[DFT-r2SCAN] MnN (manganese mononitride) (P6₃/mmc) (remark: not the ground state; doubtful: it includes the strain energy of another functional's geometry): energy difference ΔE with respect to the wurtzite phase = -150.8 meV/atom
[DFT-r2SCAN] rock-salt CdS (Fm-3m): energy difference ΔE with respect to the wurtzite phase = 83.23 meV/atom
[DFT-PBEsol] GaN (P63/mmc): energy difference ΔE with respect to the wurtzite phase = 481.7 meV/atom
[revPBE] AlN (aluminum nitride) (P6̄m2) (remark: doubtful: it includes the strain energy of another functional's geometry): energy difference ΔE with respect to the wurtzite phase = 831.2 meV/atom